Q: What does transition-state theory on r²SCAN+rVV10 give for the reaction O-H* + Hf(NMe2)4 → O-Hf(NMe2)3* + HNMe2 (Hf(NMe2)4 = tetrakis(dimethylamido)hafnium) at a full inhibitor layer of 1,2-ethanedithiol (bound by ethanedithiol + OH* → C2H5S2* + H2O; 3.3 per nm²) on OH-terminated amorphous HfO2 (6.7 OH nm⁻²) (1.19 nm² cell, gas at 10 Pa) (remark: not checked against measurements; from a constrained structure, not a true saddle; one patch of a glass that a learned potential made; with estimated vibrations)?
A: The log10 of the first-order pre-exponential factor for reaction of the adsorbed species in s⁻¹ at 250 °C is 11.3 and the log10 of the surface reaction rate constant relative to the adsorbed state, k in s⁻¹, T = 250 °C is -4.4.

Task: estimate the transition-state theory on r²SCAN+rVV10 result for the reaction MoO2(acac)2 → C10H13MoO6* + H* (by C-H scission; MoO2(acac)2 = bis(acetylacetonato)dioxomolybdenum) at a full inhibitor layer of butanethiol (bound by BuSH → C4H9S* + ½ H2; 6.1 per nm²) on bare W(110) (1.48 nm² cell, gas at 10 Pa) (remark: not checked against measurements; from a constrained structure, not a true saddle; with estimated vibrations).
Answer: log10 of the first-order pre-exponential factor for reaction of the adsorbed species in s⁻¹ at 250 °C 8.8 and log10 of the surface reaction rate constant relative to the adsorbed state, k in s⁻¹, T = 250 °C -50.1